formula  system  theory  remark  harmonic wavenumber [cm-1]
hydroxylated (101) face of α-cristobalite SiO2 with 4.9 OH nm⁻² present as single silanols  band of the symmetric Si-H stretch of SiH2 bonded to Cl and O (one mode per cell) at the reacting site after the step O-SiMe3* + SiH2Cl2 → O-SiH2Cl* + SiMe3Cl (earlier: SiMe3(NMe2) binds at O-H and loses NMe2 as HNMe2), cell area 1.6 nm²  rev-vdW-DF2  such values missed their lab check in r2SCAN+rVV10; the product may have lower forms  2194